DFT results

- orthorhombic RhRuV6 in Cmmm: DFT-r2SCAN V/N 13.2 Å³ per atom
- tetragonal CuNi3Ca2Si4 in P-4m2: DFT-r2SCAN V/N 15.2 Å³ per atom
- monoclinic PaPb2K3S6 in C2/m: r2SCAN+rVV10 V/N 27.4 Å³ per atom
- monoclinic Sr2CoSe2O6Cl2 in P2_1/c: r2SCAN+U V/N 16.4 Å³ per atom
- monoclinic TaSeBr in C2/m: r2SCAN+rVV10 V/N 23.4 Å³ per atom
- tetragonal Al4La in I4/mmm: DFT-r2SCAN V/N 21.2 Å³ per atom
- tetragonal Pt9Mg2Sc in P4/mmm: DFT-r2SCAN V/N 15.3 Å³ per atom
- triclinic RbAcS2O8 in P-1: DFT-r2SCAN V/N 14.7 Å³ per atom